Calculated properties

| crystal | symmetry | system | method | result |
|---|---|---|---|---|
| orthorhombic strontium molybdenum trioxide | Imma, no. 74 | (001) biaxial strain, ε = -1.6% | HSE03 | volume 12.2 Å³/atom |
| rhombohedral Hg2Zn3Se5 | R3m, no. 160 | - | SevenNet-l3i5 (machine-learned potential) | shear modulus (Hill average) 16.90 GPa; Young's modulus (Hill average) 45.54 GPa; elastic constant C11 73.51 GPa; elastic constant C12 36.91 GPa; elastic constant C13 34.11 GPa; elastic constant C33 92.24 GPa |
| monoclinic AsTe | C2/c, no. 15 | pressurized to 3 GPa | rev-vdW-DF2 | volume 26.6 Å³/atom |
| BaCoBi2 | Cmcm | no spin | r2SCAN | volume 28.5 Å³/atom |